clean GaAs(110), reaction AsH2C(CH3)3(g) → AsHC(CH3)3* + H* (dissociative adsorption; AsHC(CH3)3 goes to the Ga atom and H to the As atom) at two top atoms that face each other across a trough (bare Ga and bare As), 1.35 nm² cell by r2SCAN+rVV10 -> d(As–Ga) at the TS (bond formed) 2.47 Å, d(H–As) at the TS (bond formed) 1.67 Å, transition-state interatomic distance of the As–H bond broken in the reaction 2.03 Å, lower bound on the imaginary mode frequency at the first-order saddle point 205 cm-1